orthorhombic Si$_2$H$_6$O$_2$S (space group Cmcm, orthorhombic) | optB88-vdW | m$_e$* 0.99 m0
triclinic C$_{26}$H$_{12}$F$_6$N$_2$S$_4$ (space group P$\bar{1}$, triclinic) | rVV10 (remark: doubtful) | m$_e$* 7.74 m0
trigonal NaLi$_2$AcP$_2$ (space group P$\bar{3}$m1, trigonal) | WC | m$_e$* 0.41 m0
monoclinic ordered RbSr$_{0.5}$Ca$_{0.5}$As$_{0.5}$P$_{0.5}$ (space group Pm, monoclinic), uniaxial strain ε = +1.5% along [100] | TM | m$_e$* 0.25 m0